Simulation summary

PBEsol with spin–orbit coupling predicts that PaPt$_3$ (P6$_3$/mmc, No. 194) has an a-axis resistivity at 300 K of 32 micro-ohm cm and a ρ$_c$(300 K) of 39 micro-ohm cm. r2SCAN meta-GGA gives anhydrite (CaSO4) (Cmcm) a pressure shift rate of the highest-frequency vibrational mode of 5.8 cm-1/GPa, a −∂ln ν/∂ln V for the topmost phonon mode of 0.34, a lowest mode Grüneisen parameter γ$_i$, excluding modes below 50 cm-1 of -2.3 and a B$_0$ of 68 GPa. Experiment gives CaSO4 (Cmcm) a bulk modulus of 56.1 GPa (anhydrite, adiabatic). r2SCAN with spin–orbit coupling gives ZnInGaTeSe$_3$ (P1, No. 1) a thermopower of the undoped material at 900 K assuming DOS-proportional scattering of -812 uV/K. r2SCAN with spin–orbit coupling predicts that electrons in BaCa2O3 (P-3m1) has a peak thermoelectric power factor per relaxation time at 300 K of 12 ×10¹⁰ W/(m K² s), a peak thermoelectric power factor per relaxation time at 600 K of 34 ×10¹⁰ W/(m K² s) and a peak thermoelectric power factor per relaxation time at 900 K of 57 ×10¹⁰ W/(m K² s).